CaGe2O5 [P-1], Rh substituting for Ge (site 1 of 3), 1 in 8
functional: r²SCAN
remark: doubtful: two programs disagree under PBEsol
ΔE_sub: 3.21 eV

RbErO2 [R-3m], Zr substituting for Er, 1 in 7
functional: HSE
theoretical largest spacing between adjacent energy levels near the Fermi level: 5.036 eV
theoretical E_LUMO − E_HOMO: 0.000 eV